First-principles data

compound & space group & case & functional & remark & volume [Å³/atom] \\
\hline
trigonal B2 Ga1 In1 P2 Sb2 & P3m1 & 3/3 SL & PET-MAD-S 1.6 (machine-learned potential) & - & 20 \\
monoclinic Ge1 Si1 Sn2 & P2/c & 2/2 SL & r2SCAN & - & 28 \\
monoclinic Br1 Cl1 I2 K4 & P21/m & 2/2 SL & LDA & - & 34 \\
InGaSb2 & P3m1 & 2 + 2 superlattice & PET-OMat-S (machine-learned potential) & - & 33 \\
rhombohedral Pt3 S1 Sn2 Te1 & R3m & - & PBEsol & doubtful: it relaxed to a cell whose proportions differ from the given one's by over 8% & 20 \\
ZnCdS2 & Pmmn & 4 + 4 superlattice & r2SCAN & - & 18 \\
trigonal C1 Ta1 V1 & P3m1 & - & revPBE & - & 13 \\
hexagonal Ag2 As1 Ba2 Bi1 & P-6m2 & 1/1 SL & PBEsol & - & 29 \\